{"formula": "hexagonal titanium disilicide", "sg": "P6_222, no. 180", "case": "stacking fault on the (0001) plane, R = 1/6[2-1-10]", "xc": "PBEsol on r2SCAN geometries", "remark": "the same calculation in r2SCAN missed its lab check", "planar fault energy [mJ/m²]": 535}
{"formula": "SiC", "sg": "P63mc", "case": "quadruple Shockley stacking fault (4,4) on (0001), 4H polytype, Zhdanov numbers counted towards the Si face", "xc": "r2SCAN meta-GGA", "remark": "not checked against measurements", "planar fault energy [mJ/m²]": -3.1}
{"formula": "(111) intrinsic stacking fault in a zinc-blende Ga0.75Al0.25As random alloy", "case": "unsegregated", "xc": "PBEsol on r2SCAN geometries", "remark": "the same calculation in r2SCAN missed its lab check", "excess energy of the fault per unit area [mJ/m²]": 37.9}
{"formula": "(111) intrinsic stacking fault in a zinc-blende In0.75Al0.25P random alloy", "case": "unsegregated", "xc": "r2SCAN meta-GGA", "remark": "this method missed its lab check", "excess energy of the fault per unit area [mJ/m²]": 19.0}
{"formula": "cubic indium phosphide", "sg": "F-43m, no. 216", "case": "APB on (110), slid off the ideal structure parallel to the fault plane, biaxially compressed by 2% in that plane", "xc": "HSE06 on r2SCAN geometries", "remark": "not checked against measurements", "planar fault energy [mJ/m²]": 498}
{"formula": "cubic zinc selenide", "sg": "F-43m, no. 216", "case": "APB on (110), laterally shifted from the ideal geometry, p = 2×10²⁰ cm⁻³", "xc": "PBEsol on r2SCAN geometries", "remark": "not checked against measurements", "planar fault energy [mJ/m²]": 1697}
{"formula": "cubic indium arsenide", "sg": "F-43m, no. 216", "case": "APB on (110), laterally displaced from the ideal structure", "xc": "HSE06 on r2SCAN geometries", "remark": "not checked against measurements; the cell has little or no gap", "planar fault energy [mJ/m²]": 434}
{"formula": "cubic aluminum antimonide", "sg": "F-43m, no. 216", "case": "embedded four-layer slab with hexagonal stacking on (111), for the pair of bounding faces", "xc": "r2SCAN meta-GGA", "remark": "not checked against measurements", "planar fault energy [mJ/m²]": 61.2, "unrelaxed fault energy [mJ/m²]": 63.0}